First-principles data

When CH3 adsorbed on Si-terminated PtSi(011) (axes b < a < c) precovered with 3.8 CH3 per nm² (1.58 nm² cell) is calculated with optB88-vdW//rev-vdW-DF2 (remark: the same calculation in rev-vdW-DF2 missed its lab check on clean surfaces), the adsorption energy, with more negative values meaning stronger binding is -2.90 eV and the change in adsorption energy relative to the clean surface (positive = weaker binding) is 0.09 eV.
We ran r2SCAN+rVV10 on the NH2/α-Al2O3(1-102) adsorption system, bare surface (coverage 0.82 × 10¹⁴ cm⁻², molecular state) (remark: not checked against measurements) and found that its Ead (negative values indicate attraction to the surface) is -1.56 eV.
We ran RPBE//rev-vdW-DF2 on N2O adsorbed on Ru(0001) precovered with 0.6 cymene per nm² (1.59 nm² cell, cymene: p-cymene) (remark: the same calculation in rev-vdW-DF2 missed its lab check on clean surfaces) and found that its adsorption energy, with more negative values meaning stronger binding is -0.24 eV.
When NH2 over fluorinated m-ZrO2(001) (7.5 F_br per nm²) (coverage 0.93 × 10¹⁴ cm⁻², molecular state) is calculated with ωB97M-V//r2SCAN+rVV10 (remark: not checked against measurements), the Ead (negative values indicate attraction to the surface) is -1.24 eV.
We ran rev-vdW-DF2//r2SCAN+rVV10 on SiH3(NMe2) adsorbed on Si(111), with one OH on each top Si atom (coverage 0.87 × 10¹⁴ cm⁻², molecular state) (remark: not checked against measurements; an idealized termination) and found that its Ead (negative values indicate attraction to the surface) is -0.57 eV.
We ran HSE06-D3//r2SCAN+rVV10 on SiH2(NEt2)2 adsorbed on bare rutile SnO2(110) (coverage 0.58 per nm², intact) (remark: not checked against measurements; depends on the slab's thickness; at best metastable, as a reacted form is lower in r2SCAN+rVV10) and found that its Ead (negative values indicate attraction to the surface) is -2.04 eV.
When Ni(iPr-dad)2 adsorbed on Ni/Si-terminated NiSi(111) precovered with 3.9 CH3 per nm² (1.54 nm² cell, iPr-dad: 1,4-diisopropyl-1,4-diazabutadiene) is calculated with rev-vdW-DF2 (remark: this method missed its lab check on clean surfaces), the adsorption energy, with more negative values meaning stronger binding is -0.90 eV.
When CH3 adsorbed on Ir(211) precovered with 1.6 (MeCp) per nm² (1.82 nm² cell) is calculated with optB88-vdW//rev-vdW-DF2 (remark: the same calculation in rev-vdW-DF2 missed its lab check on clean surfaces), the adsorption energy, with more negative values meaning stronger binding is -2.50 eV.
We ran RPBE-D3//r2SCAN+rVV10 on SiH2(NHtBu)2 adsorbed on bare β-Ga2O3(010) (coverage 0.49 × 10¹⁴ cm⁻², molecular state) (remark: not checked against measurements; the surface is metastable, as it has a lower form; at best metastable, as a reacted form is lower in r2SCAN+rVV10; a bond of the surface opens) and found that its Ead (negative values indicate attraction to the surface) is -2.99 eV.
We ran RPBE//rev-vdW-DF2 on adsorbed CH3I on Al-terminated Ni2Al3(10-11) (remark: the same calculation in rev-vdW-DF2 missed its lab check) and found that its adsorption energy, with more negative values meaning stronger binding is -0.20 eV and its formation energy (gas-phase references: CH4, HI, H2) is 0.53 eV.
We ran r2SCAN+rVV10 on SiMe3Cl adsorbed on fluorinated rutile GeO2(110), with 5.6 terminal F and 5.6 bridging F per nm² (coverage 0.93 × 10¹⁴ cm⁻², molecular state) (remark: not checked against measurements; depends on the slab's thickness) and found that its Ead (negative values indicate attraction to the surface) is -0.43 eV.
When Ru(chd)(CO)3 adsorbed on Al-terminated RuAl(100) precovered with 16.1 H per nm² (1.61 nm² cell, chd: 1,3-cyclohexadiene) is calculated with rev-vdW-DF2 (remark: this method missed its lab check on clean surfaces), the adsorption energy, with more negative values meaning stronger binding is -2.08 eV and the change in adsorption energy relative to the clean surface (positive = weaker binding) is -0.84 eV.